Task: estimate the HSE06 on r2SCAN geometries (VASP) result for substitutional In on the Si site at the (6,2) double Shockley stacking fault on the (0001) plane in SiC [P63mc, #186] (polytype 4H, Zhdanov indices listed towards the silicon face, defect charge -1, with respect to its bulk h site on whichever side of the polar fault is lower in energy) (remark: not checked against measurements; uncertain by about 0.01 eV from the potential step across the fault).
Answer: relative energy of the site in a cubic-stacked layer 0.9 Å from the fault centre towards the anion-terminated face 0.223 eV, E_seg (cubic stacking, 1.6 Å from the fault midplane toward the cation face) 0.154 eV and E_seg (cubic stacking, 4.1 Å from the fault midplane toward the cation face) 0.080 eV